DFT results

Q: What does DFT-r2SCAN give for ZnMoN2 [R3m]?
A: The shear modulus μ is 117 GPa and the Young's modulus E is 304 GPa.